monoclinic Cu₂HgGeS₃Se (space group Cm) by r²SCAN (remark: doubtful: the gap is so narrow that the bands may be inverted) → m_h* (harmonic average over directions) 0.370 m_e
CsRbKSb (space group F-43m) by LDA → theoretical energy gap 0.71 eV
orthorhombic NbCo₂B₄ (space group Immm) by PET-OMat-S (machine-learned potential) → V/N 8.6 Å^3/atom
monoclinic TiSe₂I₂ (space group C2/m) by LDA (remark: doubtful: it includes the strain energy of another functional's geometry) → ΔE_f -0.92 eV per atom
orthorhombic tin(II) telluride (SnTe) (space group Pnma) by HSE06 (remark: doubtful) → theoretical min. direct gap 1.142 eV [experimental value: SnTe (Fm-3m): band gap 0.3 eV (0 K)]
Co2HfGe2 (space group I4/mmm) by WC → electronic DOS in a window of about ±0.2 eV centered on the Fermi energy 0.611 states/eV per atom
Ge5Si (space group I-4m2), +1.6% biaxial strain in the (001) plane by PBEsol → V/N 22.7 Å^3/atom
cubic K₂AuI (space group Fm3̄m) by rSCAN → m_h* (harmonic average over directions) 0.605 m_e
trigonal MgBe₂As₂ (space group P3̄m1) by PET-OMAD-S (machine-learned potential) → modulus of rigidity (Hill average) 40.03 GPa, Young's modulus (Voigt–Reuss–Hill average) 102.5 GPa, C11 155.8 GPa, C12 43.78 GPa, C13 45.65 GPa, C33 123.0 GPa
tetragonal magnesium boron nitride (Mg₃BN₃) (space group P4/mmm), +3% biaxial strain in (001), no Poisson relaxation by PBEsol (remark: doubtful: the gap is so narrow that the bands may be crossed or inverted) → theoretical energy gap 0.03 eV
InGa5Te3Se3 (space group Cm), +2% uniaxial strain along [010] by rVV10 → strain energy 1.909 meV/atom, uniaxial stress σ (positive in tension) 1.024 GPa
AgAlS2 (space group P3m1), -0.5% biaxial strain in the (10-10) plane by r²SCAN → strain energy 0.505 meV/atom, average in-plane normal stress (+ tensile, − compressive) -0.887 GPa